Simulation summary

AlAs (F-43m), under a constant hydrostatic pressure of 8 GPa, in tension along [111], other stresses relaxed, stress and strain counted from the hydrostatic state
functional: RPBE
σ_true (tension, ε = 15%): 18.5 GPa
σ_true (tension, ε = 17.5%): 20.2 GPa
σ_true (tension, ε = 20%): 21.3 GPa
σ_true (tension, ε = 22.5%): 21.5 GPa
σ_true (tension, ε = 25%): 21.2 GPa
σ_true (tension, ε = 27.5%): 20.1 GPa

gas-phase dissociative ionization e⁻ + Mg(EtCp)(OH) → Mg(EtCp) + OH⁺ + 2 e⁻
functional: r2SCAN-D4//ωB97X-D3(BJ)
remark: not checked against measurements
thermodynamic threshold (T = 0 K): 17.49 eV

HfO₂(001) (monoclinic, hydroxylated, bridging OH at 7.6 nm⁻²), N atom (in C4H12HfN2; bonded to 2 C and Hf, and to Hf of the surface) of the adsorbed product of the step O-H* + O-Hf(NMe2)3* → (O)2Hf(NMe2)2* + HNMe2 (earlier: Hf(NMe2)4 binds at O-H and loses NMe2 as HNMe2), coverage 0.95 per nm²
functional: PBEsol ΔSCF on r2SCAN+rVV10 geometries
remark: its lab check passed, but had no case like this; the product may have lower forms
N 1s core ionization energy (relative to the vacuum level of the surface with no adsorbate, calibrated using one experimental peak): 403.15 eV

beta-Ga₂O₃ (No. 12), K_Ga center, charge +1, spin 3/2, on the Ga site with 4 O at a mean 1.84 Å, about C1 symmetry, nucleus: O with 2 Ga at 1.98 to 1.99 Å and 1 K at 2.22 Å, with the most spin
functional: HSE06 hybrid DFT
remark: a lower, rearranged state exists
local p-channel spin population (PAW-sphere projection): 0.706 electrons